| Formula | Symmetry | Case | Functional | Remark | Result |
|---|---|---|---|---|---|
| isolated Rh adatom on the fully condensed, siloxane-capped α-quartz SiO₂(0001) surface | - | - | DFT-PBEsol | the same calculation in r2SCAN+rVV10 missed its lab check on barriers; the search for paths was incomplete; the adatom is metastable, as it's lower once it enters or rearranges the surface; it may sink or react before it hops; functionals disagree on its spin | Ed (hopping, easiest direction) 0.736 eV; hopping diffusion barrier along the second easiest direction 0.807 eV |
| a-In–Ga–Zn–O with cation ratio In:Ga:Zn = 3:2:1 | - | H atom (of a hydroxyl; nearest O at 0.994 and 1.68 Å; its O has Ga at 2.02 Å (which has 5 O), In at 2.17 Å (6 O), In at 2.21 Å (6 O)) at interstitial H (charge +1; as a hydroxyl; nearest metals Ga at 2.4 Å, Ga at 2.6 Å, Ga at 2.6 Å, In at 2.6 Å and In at 2.9 Å) | DFT-r2SCAN | such values missed their lab check, which had only other elements; a learned potential made the glass | electric quadrupole coupling constant C_Q of the ²H nucleus 0.201 MHz; quadrupole asymmetry parameter η 0.06 |
| H-terminated Ge(100)-(2×1) (one H per dimer atom) | - | etch step (*Ge)2(*GeH)Ge• + PF5(g) → (*Ge)2(*GeH)GeF + PF4(g) (the dangling bond taking F from PF5), 1.28 nm² supercell | r2SCAN+rVV10 | its k-points omit Γ, so the gap may be too wide | E_HOMO − E_vac of the slab before reaction -4.93 eV; position of the slab's lowest empty level prior to reaction, with the vacuum level set to zero -4.18 eV |
| gas-phase DEA channel GeCl₄(NH₃) + e⁻ → GeCl₄⁻ + NH₃ | - | - | CCSD(T)//ωB97X-D3(BJ) | not checked against measurements | thermochemical threshold Eth(0 K) -1.65 eV |
| the reaction RhH(CO)4* → Rh(CO)4* + H* on Rh(111) | - | - | optB88-vdW//rev-vdW-DF2 | the same calculation in rev-vdW-DF2 missed its lab check; it probably has a faster way to split | saddle-point energy with respect to the gaseous reactant -3.60 eV |
| monoclinic HfO₂ | P2₁/c | N(O)-Cuᵢ complex, charge -1, spin 1/2, on the O site with 4 Hf at a mean 2.20 Å, about C1 symmetry, nucleus: N with 1 Cu at 2.11 Å and 4 Hf at 2.14 to 2.22 Å, part of the defect, 2.11 Å from the atom with the most spin | DFT-HSE06 | this charge is never the stable one | principal component of A(¹⁴N) with the smallest absolute value 0.01 MHz; intermediate-magnitude principal value of the ¹⁴N hyperfine tensor -0.06 MHz; A(¹⁴N) principal value (largest in magnitude) 1.58 MHz; core contribution to A_iso(¹⁴N) -0.28 MHz |
| Al1 N1 | - | Sc(Al)-Zr(Al) complex, lowest-energy configuration for each charge state | DD-r2SCAN | its two charges lie on unlike sites or axes; not checked against measurements | ε(-/0) − Ev 5.34 eV; ∂(ε(0/-1) − E_VBM)/∂P 2 meV/GPa; pressure coefficient of EC − ε(0/-1) 41 meV/GPa |
| Ga1 N1 | - | Mn(Ga)-S(N) complex, charge 0, Cs symmetry, local vibrational mode: the highest of 3, in a phonon gap | DFT-r2SCAN | its lab check passed, but had no case like this | ω_harm 413 1/cm; harmonic LVM frequency with the defect's S as S-34 instead of S-32 404 1/cm |
| orthorhombic Li1 Rh3 | Imm2 | - | DFT-PBEsol | not checked against measurements | square of the intraband plasma energy along the a axis 61.6 eV²; ħ²ω_p² (Drude, E ∥ b) 24.4 eV²; ħ²ω_p² (Drude, E ∥ c) 36.3 eV² |
| surface decomposition of CH₂NH* to CH₂N* + H* on the Al termination of NiAl(100) | - | - | RPBE//rev-vdW-DF2 | not checked against measurements | energy of reaction with all species adsorbed separately 0.43 eV |
| non-crystalline Ga-Zn oxide of metal composition Ga:Zn = 1:2 | - | O atom (bonded to 1 Ga and 2 Zn; 3.50 Å from the defect) at interstitial H (charge -1; as H on metal; nearest metals Ga at 1.6 Å, Ga at 2.4 Å, Zn at 3.0 Å, Zn at 3.2 Å and Zn at 3.3 Å) | DFT-r2SCAN | such values missed their lab check; a learned potential made the glass; usually not the lowest form at this charge; includes a lasting rearrangement of the glass; the sign means little, as η is near 1 | ¹⁷O C_Q -4.19 MHz; quadrupole asymmetry parameter η 0.97 |
| otherwise clean pseudomorphic Si₀.₅Ge₀.₅(001)-2×1 on Si (−2.0% in-plane strain) | - | reaction SbH* → Sb* + H* (decomposition of an adsorbed fragment; the group's H moves to a surface Si atom that is two bonds from its site) bridging the two atoms of one dimer (Si and Si), surface cell area 2.36 nm² | transition-state theory on RPBE//r2SCAN+rVV10 | r2SCAN+rVV10 missed its lab check on barriers; one random arrangement of the alloy | log10(k/s⁻¹) at 400 °C 10.6; log10(k/s⁻¹) at 600 °C 11.0; log10(k/s⁻¹) at 800 °C 11.4; log10(k/s⁻¹) at 1000 °C 11.6 |
| single Pb atom on Se-deficient freestanding monolayer 1T-HfSe₂, with a closest pair of Se atoms removed from the top and bottom surfaces | - | - | RPBE on r2SCAN+rVV10 geometries | the same calculation in r2SCAN+rVV10 missed its lab check; the empty opening is metastable | Eb at the lowest-energy site, relative to the free atom (positive = bound) 2.21 eV; lowest-energy-site energy with respect to an adatom on the pristine monolayer -0.67 eV |
| hexagonal Ru | P6₃/mmc | interstitial N paired with Si substituting for Ru, periodic simulation cell of 96 sites | RPBE on rescaled r2SCAN geometries | not checked against measurements; the interaction reaches far, so further shells and periodic images may matter; only an order of magnitude, with no vibrational entropy | log10 of the equilibrium association constant K = [XY]/([X][Y]) in dilute solution at 100 °C (pair and free-solute concentrations per host atom) 6.9; log10 of the equilibrium association constant K = [XY]/([X][Y]) in dilute solution at 400 °C (pair and free-solute concentrations per host atom) 4.2 |
| post-reactive complex in the gas-phase reaction of ScH₂Br with H₂ to give ScH₃ and HBr | - | singlet state | r2SCAN-D4//ωB97X-D3(BJ) | not checked against measurements | enthalpy at 298 K with respect to the infinitely separated reactants 185.4 kJ/mol |
| Ge dangling-bond centre with two Ge and one Si neighbours near the interface of SiO₂ and relaxed Si₀.₂₅Ge₀.₇₅(001) | - | 0.5 Å into the Si0.25Ge0.75 from interface 2, total charge 0, reaction: Ge• + H2 → Ge-H + H | RPBE | one path at one site in one model; the same calculation in HSE06 missed its lab check | ΔE(∞), reactants and products each at infinite separation 1.52 eV |
| non-crystalline In-Zn oxide of metal composition In:Zn = 2:1 | - | In atom (with a share of the trapped electrons; neighbours O at 2.10, 2.15, 2.21 and 2.58 Å; H at 2.30 Å; nearest metal In at 2.87 Å; 1.75 Å from the defect) at an O vacancy holding one H (charge -1; as H on metal; the missing O was bonded to 3 In; nearest metals In at 1.8 Å, In at 2.1 Å, In at 2.7 Å, In at 3.5 Å and In at 3.6 Å) | DFT-r2SCAN | a learned potential made the glass; it may ionize in a larger cell; metals trap two of the electrons, and in HSE06 such forms are almost never as stable as charge +1 | excess s-electron population in the atomic sphere over that of the same atom in the absence of the defect 0.13 |
| cubic ordered Mg₀.₂₅Zn₀.₇₅Se | P4̄3m | Ir(Zn) defect, ordered alloy | DFT-r2SCAN | the spin is unsure | number of unpaired electrons in the +2 charge state 1; number of unpaired electrons in the +1 charge state 2; number of unpaired electrons in the 0 charge state 3; number of unpaired electrons in the -1 charge state 2; on-site magnetic moment of Ir in the +2 charge state, integrated over the PAW sphere 0.54 μB; on-site magnetic moment of Ir in the +1 charge state, integrated over the PAW sphere 1.15 μB |
| Si cluster model SiH(SiH₃)F-H undergoing Si-H oxidation by aqueous HO₂⁻ | - | microsolvated by 3 additional H2O, c(etchant) = 1 mol/L, oxidation in multiple steps | r2SCAN-D4/SMD//B3LYP-D4 | this method missed its lab check | ΔG‡(25 °C, largest rise from reactants or any earlier minimum) 18.2 kJ/mol; per-bond log10 TST rate (rate in s⁻¹) for 1 M etchant at T = 25 °C 9.6 |
| clean Ir(111) surface | - | O atom (in C3NiO3; bonded to C; O-C 1.16 Å; one of 2 alike) of the adsorbed product of the step Ni(CO)4 → Ni(CO)3* + CO*, adsorbed at a surface density of 0.98 × 10¹⁴ per cm² | r2SCAN ΔSCF on r2SCAN+rVV10 geometries | not checked against measurements; the product may have lower forms | ΔBE(O 1s) vs. O bonded to C in Ni(CO)₄(g) (adsorbate-free surface work function Φ added) -3.43 eV; O 1s BE shift, initial-state part (adsorbate-free surface WF added, reference: O bonded to C in gas-phase Ni(CO)₄) -0.37 eV; O 1s BE shift due to final-state effects, referenced to O bound to C in Ni(CO)₄ vapor (WF of the adsorbate-free surface added to the BE) -3.06 eV |
| first intermediate in the aqueous cleavage of the B-O bond of B(OH)F-OSi(OH)3 (a cluster model of borosilicate glass) by F⁻ with NH4⁺ | - | 3 further explicit waters, etchant at 1 mol/L, its parts already together, associative path; at this point: adduct | ωB97M-V/SMD//B3LYP-D4 | - | B(central)–O(leaving) Wiberg index 0.80; central B atomic charge (IAO) 1.00 e; IAO atomic charge on the departing O atom -0.92 e |
| amorphous In-Ga oxide (In:Ga = 1:1) | - | O atom (bonded to 3 In and 1 Ga; to 2 In and 1 Ga without the defect; 3.65 Å from the defect) at an O vacancy (charge +2; the missing O was bonded to 3 In and 1 Ga; nearest metals In at 2.4 Å, In at 2.4 Å, Ga at 2.5 Å, In at 2.6 Å and Ga at 3.1 Å) | LAK on r2SCAN geometries | such values missed their lab check; a learned potential made the glass; includes a lasting rearrangement of the glass | ¹⁷O C_Q -2.19 MHz |
| amorphous Al₂O₃ with no adsorbates or capping groups | - | etch step *AlF2 + HF(g) → *AlF2-F + H (on 1 O), where F is shared with Al (HF splitting its H-F bond; once the site has reacted with 2 HF), at a site with one Al that starts bonded to F at 1.67, F at 1.75, O at 1.87, O at 1.89 and O at 1.94 Å, 1.11 nm² cell | HSE06-D3(BJ)//r2SCAN+rVV10 | one patch of a glass that a learned potential made | calculated energy gap Eg of the thin slab with its surface states prior to the reaction 5.47 eV; E_HOMO − E_vac of the slab before reaction -8.90 eV; position of the slab's lowest empty level prior to reaction, with the vacuum level set to zero -3.43 eV |
| shorted capacitor of tetragonal (P4mm) BaTiO3 (001) between Ru(0001) electrodes | - | 11 cation planes thick, ending in TiO2, hcp Ru strained to fit the film, abrupt single-domain model | RPBE on r2SCAN+rVV10 geometries | the same calculation in r2SCAN+rVV10 missed its lab check; carriers spilled into the film in r2SCAN+rVV10, so barriers and fields reflect a pinned band edge, not the interface; includes any change in the interface's bonding | electron barrier change ΔΦn upon polarization switching (away from the electrode minus toward it) 0.28 eV |
| amorphous In-Ga-Zn oxide (In:Ga:Zn = 4:1:1) | - | In atom (with a share of the trapped electrons; neighbours O at 2.13, 2.19, 2.21 and 2.24 Å; nearest metal In at 2.87 Å; 4.19 Å from the defect) at interstitial H (charge -1; as a hydroxyl; nearest metals In at 2.5 Å, In at 2.5 Å, Zn at 2.5 Å, In at 2.8 Å and In at 3.0 Å) | DFT-r2SCAN | a learned potential made the glass; metals trap two of the electrons, and in HSE06 such forms are almost never as stable as charge +1; includes a lasting rearrangement of the glass | excess s-electron population in the atomic sphere over that of the same atom in the absence of the defect 0.09 |
| SiH₃N(CH₃)₂* → SiH₂N(CH₃)₂* + H* on Ni-precovered Ni/Si-terminated NiSi(111) (7.8 Ni/nm²) | - | 1.16 nm² surface supercell | RPBE//rev-vdW-DF2 | the clean surface's value is doubtful; it binds differently on the clean surface | ΔETS relative to the clean surface (gas-phase reference for both) -1.17 eV |
| Al(CH3)2Cl adsorbed on Al/Ir-terminated IrAl(110) precovered with 7.8 Cl per nm² | - | 1.02 nm² cell | rev-vdW-DF2 | the surface itself rearranges; the layer rearranges into a higher form than its reference, and a lower one may exist; an adsorbed state may be short-lived; it may split as it lands | nearest-neighbour Al_ads–Ir_surf distance 2.76 Å; shortest adsorbate-surface Al-Al bond length 3.16 Å; nearest-neighbour Cl_ads–Al_surf distance 2.31 Å; internal Al-C bond length of the adsorbate 1.99 Å; internal Al-Cl bond length of the adsorbate 2.37 Å |
| Sb-site-doped InSb (F-43m) with 9.0×10²⁰ Se atoms per cm³ (6.25% of that sublattice) | - | periodic dopant array, charge state q = 0, cell fixed to the undoped r2SCAN+rVV10 lattice, no SOC | TASK on r2SCAN geometries | not checked against measurements | folding-corrected band slope dE/dk at the Fermi surface relative to the undoped band's 0.94; unfolded spectral weight at the Fermi level 76 %; Se character of the band at the Fermi surface 5.1 %; Fermi-surface band character from the original atom on the dopant site, before substitution 3.3 % |
| SiO₂ on biaxially strained Si₀.₇₅Ge₀.₂₅(110) (in-plane lattice constant of Si) | - | Si dangling bond (backed by three Si, a centre of the Pb family) near the interface, 0.7 Å into the Si0.75Ge0.25 from interface 2, total charge 0, reaction: Si-H + H2O → Si-OH + H2 | r2SCAN+rVV10 | one path at one site in one model; the bonds that change differ from those named; the products have a lower arrangement; not checked against measurements | final-state energy minus the summed energies of the separate neutral passivated site and gas-phase H₂O molecule 0.55 eV |
| amorphous InGaZnO4 (cooled at 3 K/ps) | - | Zn atom (bonded to 4 O and 1 H; to 4 O without the defect; 2.18 Å from the defect) at an O vacancy with one H 3.7 Å away (charge -1; as H on metal; the missing O was bonded to 1 In, 1 Ga and 2 Zn; the metals nearest to the vacant site are Ga at 1.2 Å, Ga at 1.7 Å, Ga at 2.8 Å, Zn at 3.0 Å and In at 3.3 Å) | LAK on r2SCAN geometries | such values missed their lab check; a learned potential made the glass; it may ionize in a larger cell; metals trap two of the electrons, and in HSE06 such forms are almost never as stable as charge +1 | ⁶⁷Zn NQCC (C_Q) -36.3 MHz |
| cubic Ga1 P1 | F4̄3m | lattice Ga atom given an initial recoil energy, 4 P nearest neighbours, 144-atom supercell at 0 K, initial velocity ~3° from [100] and 53° from the vector to one of those neighbours, aimed to miss the P atom 4.2 Å ahead by 1.8 Å | r2SCAN molecular dynamics | - | maximum displacement of the primary knock-on atom after a recoil of 6.91 eV 2.37 Å; maximum displacement of the primary knock-on atom after a recoil of 8.29 eV 2.79 Å; maximum displacement of the primary knock-on atom after a recoil of 9.95 eV 3.10 Å; maximum displacement of the primary knock-on atom after a recoil of 11.9 eV 3.38 Å; maximum displacement of the primary knock-on atom after a recoil of 14.3 eV 3.64 Å; maximum displacement of the primary knock-on atom after a recoil of 17.2 eV 3.87 Å |
| the aqueous equilibrium [La(H3SiO4)(H2O)7]²⁺ + H3SiO4⁻ ⇌ [La(H3SiO4)2(H2O)6]⁺ + H2O | - | ligand, in any protonation state: silicate | ωB97M-V/C-PCM//B3LYP-D4 with no outer waters | the same calculation in ωB97M-V/SMD missed its lab check | binding constant expressed as log10 K at 25 °C 14.6 |